Computed values

Cd3Zn3STe5 (Cm) (-1.5% biaxial strain in the (001) plane) was studied in GLLB-SC, where its m$_e$* equals 0.12 m_0.
Within mBJ, K$_2$AuCuO$_4$ (Amm2) (remark: doubtful) is found to have a m$_e$* of 2.71 m_0.